Simulation summary

PBEsol with the coupling to phonons predicts that Y3ScZn4 in Im-3m, #229 has a Sommerfeld coefficient γ of 47.66 mJ/(mol K²). G0W0 with spin-orbit coupling predicts that chalcopyrite zinc tin phosphide in I-42d, #122 has a calculated band gap of 1.64 eV. Experiment gives it a band gap of 1.66 eV (298 K, direct). r2SCAN meta-GGA gives NiCuSb2 in P-3m1, #164 a plasma energy in r2SCAN of 6.23 eV, a resistivity at 300 K of a square wire 8 nm wide in r2SCAN of 20.5 μΩ cm, a phonon-limited resistivity at 77 K by Ziman's formula in r2SCAN of 1.69 μΩ cm, a rise of the phonon-limited resistivity with temperature at 300 K in r2SCAN of 0.35 % per K, a Drude lifetime of the electrons at 300 K in r2SCAN of 13.6 fs and a ratio of the highest to the lowest resistivity by direction of 1.71. r2SCAN meta-GGA gives Ba2In3Ga in Cm, #8 a magnetic moment of 0.00 μB per atom.